When Co2 Fe4 O9 (P-3c1) is calculated with HSE06, the computed bandgap is 2.8 eV.

When chromium germanium telluride (Fdd2) is calculated with HSE06, the computed bandgap is 0.4 eV. Measurements on CrGeTe3 (phase not stated) find a band gap of 0.86 eV (77 K, at surface of bulk sample, scanning tunnelling spectroscopy).